amorphous HfO2 with 6.7 OH per nm², reaction O-H* + Hf(NMe2)4 → O-Hf(NMe2)3* + HNMe2 (Hf(NMe2)4 = tetrakis(dimethylamido)hafnium) at a full inhibitor layer of benzoic acid (bound by PhCOOH + OH* → C7H5O2* + H2O; 5.0 per nm²), less one molecule per cell,, 1.19 nm² cell
functional: r²SCAN+rVV10
remark: a surface atom is drawn up, over an unknown barrier; an unconfirmed saddle; one patch of a glass that a learned potential made; the inhibitors move aside, over an unknown barrier
reacting H-N distance at the transition state: 1.39 Å
reacting Hf-O distance at the transition state: 2.35 Å
reacting O-H distance at the transition state: 1.13 Å
reacting Hf-N distance at the transition state: 2.28 Å

clean TiN (100) facet, reaction [C6H5N]H* + Mn(iPr-amd)2 → [C6H5N]Mn(iPr-amd)* + HiPr-amd (Mn(iPr-amd)2 = bis(N,N'-diisopropylacetamidinato)manganese) at a full inhibitor layer of aniline (bound by aniline → C6H6N* + ½ H2; 4.5 per nm²), less one molecule per cell,, 1.78 nm² periodic slab model
functional: r²SCAN+rVV10
remark: an unconfirmed saddle
reacting H-N distance at the transition state (shorter of two): 1.30 Å
reacting H-N distance at the transition state (longer of two): 1.31 Å
reacting Mn-N distance at the transition state (shortest of 3): 2.10 Å
reacting Mn-N distance at the transition state (longest of 3): 2.29 Å

bare W(110), reaction [C6H5N]H* + Mo(NtBu)2(NMe2)2 → [C6H5N]Mo(NtBu)2(NMe2)* + HNMe2 (Mo(NtBu)2(NMe2)2 = bis(tert-butylimido)bis(dimethylamido)molybdenum) at a full inhibitor layer of aniline (bound by aniline → C6H6N* + ½ H2; 2.7 per nm²), less one molecule per cell,, 1.48 nm² cell
functional: r²SCAN+rVV10
reacting H-N distance at the transition state (shorter of two): 1.17 Å
reacting H-N distance at the transition state (longer of two): 1.49 Å
reacting Mo-N distance at the transition state (shorter of two): 2.15 Å
reacting Mo-N distance at the transition state (longer of two): 4.27 Å

amorphous Si<sub>3</sub>N<sub>4</sub> surface with 4.3 NH<sub>2</sub> nm⁻² and 4.3 NH nm⁻², reaction N-H* + Hf(NMe2)4 → N-Hf(NMe2)3* + HNMe2 (Hf(NMe2)4 = tetrakis(dimethylamido)hafnium) at a full inhibitor layer of phenol (bound by phenol → C6H5O* + H*; 1.7 per nm²), 1.16 nm² periodic slab model
functional: r²SCAN+rVV10
remark: one patch of a glass that a learned potential made; the slab has a lower form
reacting H-N distance at the transition state (shorter of two): 1.26 Å
reacting H-N distance at the transition state (longer of two): 1.36 Å
reacting Hf-N distance at the transition state (shorter of two): 2.23 Å
reacting Hf-N distance at the transition state (longer of two): 2.37 Å